DFT results

Nb2N (P-31m), Si interstitial migration | r2SCAN (remark: not checked against measurements; a lower, disordered structure isn't counted) | in-plane migration barrier, (001) plane 2.37 eV | 3D migration barrier 3.05 eV | formation energy of the highest transition state for Si migration, referenced to bulk Si 5.59 eV | ΔE (true interstitial − most stable form, on a host atom's site) 0.50 eV | Em for the direct interstitial mechanism, solute never residing on a host site 1.87 eV